PtFe (R-3m) by DFT (PBE) → density 14.74 g/cm³, mean distance to the nearest neighbour 2.697 Å, mean distance from Pt to its 12 nearest neighbours 2.714 Å; vs measured: PtFe (P4/mmm): density 15.5 g/cm³ (equiatomic permanent-magnet alloy)
Pb3SnGe2P6 (P31m) by r2SCAN+D3(BJ) → density 5.257 g/cm³, mean distance to the nearest neighbour 2.437 Å, lattice constant a 6.688 Å, lattice constant c 8.736 Å, mean distance from Sn to its 4 nearest neighbours 2.557 Å, mean distance from Ge to its 4 nearest neighbours 2.367 Å
Cu4Ag2GaSn (Amm2) by DFT (r2SCAN) → density 9.245 g/cm³, mean distance to the nearest neighbour 2.599 Å, lattice constant a 4.284 Å, lattice constant b 6.219 Å, lattice constant c 8.877 Å
Ca6SiGeO2 (Imm2) by DFT (PBEsol) → density 3.034 g/cm³, mean distance to the nearest neighbour 2.487 Å, mean distance from Si to its 12 nearest neighbours 3.309 Å, mean distance from Ge to its 12 nearest neighbours 3.309 Å
Al3Ga5Te2Se2S4 (P1) by DFT (PBEsol) → density 3.920 g/cm³, mean distance to the nearest neighbour 2.361 Å, lattice constant a 6.959 Å, lattice constant b 6.966 Å, lattice constant c 10.02 Å, mean distance from Al to its 4 nearest neighbours 2.404 Å
In2Ga3As3Sb2 (Cm) by DFT (PBE) → density 5.278 g/cm³, mean distance to the nearest neighbour 2.578 Å, lattice constant a 14.32 Å, lattice constant b 4.326 Å, lattice constant c 10.58 Å, β of the conventional cell 119.4 °
Mg4Ir10CoNiB4 (P4/m) by DFT (PBEsol) → density 14.46 g/cm³, mean distance to the nearest neighbour 2.276 Å, lattice constant a 9.315 Å, lattice constant c 2.887 Å, mean distance from Ni to its 8 nearest neighbours 2.535 Å, mean distance from Co to its 8 nearest neighbours 2.544 Å
Hf4AlGa (I422) by DFT (PBE) → density 11.17 g/cm³, mean distance to the nearest neighbour 2.801 Å, mean distance from Ga to its 10 nearest neighbours 2.834 Å, mean distance from Al to its 10 nearest neighbours 2.834 Å
Ba2SrHfTi2O9 (Cmmm) by DFT (r2SCAN) → density 6.596 g/cm³, mean distance to the nearest neighbour 2.148 Å, lattice constant a 5.697 Å, lattice constant b 17.06 Å, lattice constant c 4.044 Å, mean distance from Ti to its 6 nearest neighbours 1.996 Å
Re3MoS3Se2Te3 (Cm) by PBE+D3(BJ) → density 8.811 g/cm³, mean distance to the nearest neighbour 2.494 Å, lattice constant a 26.72 Å, lattice constant b 3.198 Å, lattice constant c 5.782 Å, β of the conventional cell 99.85 °
Pd5Pt7Zn2Al2 (I-42m) by DFT (PBEsol) → density 15.01 g/cm³, mean distance to the nearest neighbour 2.718 Å, lattice constant a 5.475 Å, lattice constant c 15.37 Å, mean distance from Pt to its 12 nearest neighbours 2.730 Å, mean distance from Pd to its 12 nearest neighbours 2.732 Å
Sr2SnTiO6 (Fm-3m) by DFT (PBE) → density 5.598 g/cm³, mean distance to the nearest neighbour 2.147 Å, lattice constant a 8.038 Å, mean distance from Sr to its 12 nearest neighbours 2.842 Å
Cs2PbSnIBr5 (Pmmm) by DFT (PBEsol) → density 4.556 g/cm³, mean distance to the nearest neighbour 3.133 Å, lattice constant a 5.801 Å, lattice constant b 6.046 Å, lattice constant c 11.62 Å, mean distance from Br to its 2 nearest neighbours 2.927 Å
AlGaIn2O6 (R3) by DFT (PBEsol) → density 6.612 g/cm³, mean distance to the nearest neighbour 1.956 Å, lattice constant a 5.202 Å, lattice constant c 13.58 Å, mean distance from Al to its 6 nearest neighbours 1.943 Å, mean distance from Ga to its 6 nearest neighbours 2.020 Å
Hf3ZrNb4N8 (P-6m2) by DFT (PBEsol) → density 10.57 g/cm³, mean distance to the nearest neighbour 2.205 Å, lattice constant a 6.057 Å, lattice constant c 5.490 Å, mean distance from Zr to its 6 nearest neighbours 2.263 Å, mean distance from Hf to its 6 nearest neighbours 2.244 Å
HfSnO4 (P21/c) by DFT (PBEsol) → density 8.087 g/cm³, mean distance to the nearest neighbour 2.065 Å, lattice constant a 5.786 Å, lattice constant b 4.799 Å, lattice constant c 5.768 Å, β of the conventional cell 112.2 °